According to r²SCAN+D3(BJ), In2Se3 in R-3m, rhombohedral (lattice fixed to that of In2S3) has a mean nearest-neighbour distance of 2.644 Å and an average distance from the Se site to the atoms in its nearest-neighbour shell of 2.722 Å.
At the HSE06+D3 level, GeBr3 in R-3, rhombohedral (lattice fixed to that of SiBr3) shows a mean nearest-neighbour distance of 2.284 Å and an average Ge-site bond length (4 nearest neighbors) of 2.324 Å.
According to PBEsol, a nanosheet of AgSb2BiSe6 has a mean nearest-neighbour distance of 2.599 Å, a z_max − z_min of the atomic positions of 3.676 Å, a unit cell dimension a of 6.810 Å and an average Sb-site bond length (4 nearest neighbors) of 2.619 Å.
According to r2SCAN, AgGaS2 in R-3m (on the lattice of AgInS2) has a mean nearest-neighbour distance of 2.646 Å and an average Ga-site bond length (6 nearest neighbors) of 2.572 Å.